Mg2SrP2 [P-3m1, trigonal], (11-20)-oriented surface, 8.6 Å slab
functional: PBEsol
ionization potential: 4.31 eV

Al2Ti5C3 [R-3m, rhombohedral], Zn replacing Al (ZnAl), 1/8 substitution
functional: vdW-DF2
density of states within about 0.4 eV of the Fermi level: 0.418 states/eV per atom

TaTi2ZrGe2 [P4mm, tetragonal]
functional: HSE06
density of states within about 0.4 eV of the Fermi level: 0.534 states/eV per atom

hcp Ru [P63/mmc]
functional: SOGGA11
density of states within about 0.4 eV of the Fermi level: 0.813 states/eV per atom

GaPt3Ba2 [Pmm2, orthorhombic]
functional: r2SCAN
lattice constant a: 4.304 Å
lattice constant b: 4.612 Å
lattice constant c: 7.917 Å

CuSc2Se [Cmcm, orthorhombic]
functional: PBEsol
remark: without LO-TO splitting
highest zone-center phonon frequency: 266 cm⁻¹

Pt3Mo [I4/mmm, tetragonal], (100)-oriented surface, 7.7 Å slab
functional: PBEsol
work function: 5.38 eV

Nb3Al2 [P4/mbm], (100) surface, 17.4 Å film
functional: HSE06
density of states within about 0.2 eV of the Fermi level: 0.450 states/eV per atom